DFT results

BaNbO2N (P3121)
functional: DFT-PBE
energy of formation: -2.26 eV per atom

rhombohedral ZrICl (R3m)
functional: DFT (r2SCAN)
density: 5.13 g/cm³
energy above competing phases: 86 meV/atom

orthorhombic NaLa(CO3)2 (Pmc2_1)
functional: hybrid DFT (HSE06)
net moment: 0.00 μB per atom

WN2 (P-6m2)
functional: hybrid DFT (HSE06)
calculated least direct gap: 1.99 eV

tetragonal Co2VO4 (I4_1/amd)
functional: hybrid DFT (HSE06)
band gap by HSE06: 1.92 eV

hexagonal Fe2ZnN (P6_3/mmc)
functional: DFT-PBE
volume: 10.6 Å³ per atom

tetragonal ScTaCo2Sb2 (I-42d)
functional: DFT-PBE
net moment: 0.00 μB per atom

rhombohedral GeAs2Te4 (R3m)
functional: hybrid DFT (HSE06)
calculated band gap: 0.05 eV

Ruddlesden-Popper Sr3Cr2O7 (I4/mmm)
functional: r2SCAN+U+rVV10
volume: 12.1 Å³ per atom

kutnohorite CaMn(CO3)2
functional: r2SCANh
band gap by r2SCANh: 5.05 eV
excess of the least direct gap over the band gap by r2SCANh: 0.02 eV

CsRbKTe3 (Amm2)
functional: hybrid DFT (HSE06)
calculated least direct gap: 1.65 eV

orthorhombic YCo2Ga (Pmma)
functional: DFT (r2SCAN)
volume: 16.5 Å³ per atom

tetragonal Mg2Ga5 (I4/mmm)
functional: DFT-PBE
shear modulus: 27 GPa
Young's modulus: 69 GPa

GdCo4ZnSi3 (I4mm)
functional: DFT (r2SCAN)
energy of formation: -0.48 eV per atom

BiCl3 (Pnma)
functional: r2SCAN+rVV10
density: 5.04 g/cm³
cohesive energy: 2.84 eV/atom
observed: BiCl3 (Pna21): density 4.75 g/cm³ (printed as specific gravity), cohesive energy 951.2 kJ/mol (298 K, standard enthalpy of atomisation)

orthorhombic calcium carbide (CaC2) (Cmc2_1)
functional: DFT (r2SCAN)
energy of formation: -0.12 eV per atom
observed: CaC2 (I4/mmm): formation enthalpy -14.2 kcal/mol (298 K)